Calculated properties

- Ta₄NiSi in P4/mcc, #124, wavelength: 633, thickness: 10: DFT (r2SCAN) minimum plasma energy over polarizations 2.11 eV, reflectance at 633 nm 55 %, −ε′/ε″ (633 nm) 0.00, CIE 1976 lightness (L*) 79, CIELAB a* 0.00, b* color value (+ yellow, − blue) -1